DFT results

near-interface Sb_Si defect on a Si DB site (three N neighbors) in the SiO₂/Si₃N₄ stack, z = 6.8 Å into amorphous Si₃N₄, with z = 0 at interface 1
functional: HSE06
remark: one site in one model; this method missed its lab check
isotropic Sb-121 hyperfine coupling constant of the atom with the largest spin density, charge state -1: 89.7 MHz